P4mm PbTiO$_{3}$(001) slab between two RuO$_{2}$-terminated SrRuO$_{3}$(001) electrodes held at the same potential, 17 cation planes thick, ending in PbO, cubic perovskite SrRuO3 strained to fit the film, abrupt single-domain model, with Ca in place of all the outermost cations at its top interface, polarized away from the top interface, at the interface that the polarization points away from; r2SCAN+rVV10 (remark: not checked against measurements); density of atomic contacts across the interface between film-side Ca and electrode-side Sr 6.6 per nm²; d$_{min}$(Ca_film–Sr_electrode) 4.24 Å; ⟨d⟩ of Ca(film)–Sr(electrode) contacts 4.24 Å